First-principles data

DFT (LDA) gives a nanosheet of AlGa2In3S3Se3 (remark: doubtful: the cell and its end members may not have kept one structure) a ΔE_mix vs. isostructural 2D InGaSSe and 2D InAlSSe of -1.676 meV atom⁻¹.